DFT results

Mo3 S7 Sn1 Te1 (P3m1, trigonal)
functional: r2SCAN+D3(BJ)
volume: 20 Å³ per atom

Rh1 Ti2 (I4/mmm, tetragonal)
functional: hybrid DFT (HSE06)
volume: 15 Å³ per atom

Cl6 O1 S1 Ti1 (P-1, triclinic), -2% biaxial strain in the (001) plane
functional: rev-vdW-DF2
volume: 24 Å³ per atom

Hf1 Se6 Sn1 Zr1 (P312, trigonal)
functional: r2SCAN+rVV10
volume: 26 Å³ per atom

Mo1 Pt3 (Pm-3m, cubic)
functional: MACE-MPA-0 (machine-learned potential)
volume: 16 Å³ per atom

N (P63/mmc), -1% biaxial strain in the (0001) plane
functional: rev-vdW-DF2
remark: doubtful: two programs disagree under rev-vdW-DF2
volume: 22 Å³ per atom

SnC9Si2 (P-4m2), +2.4% uniaxial strain along [110]
functional: DFT (r2SCAN)
volume: 9 Å³ per atom

I1 Mg1 S2 Sb1 (C2/m, monoclinic)
functional: PET-OMAD-S (machine-learned potential)
volume: 24 Å³ per atom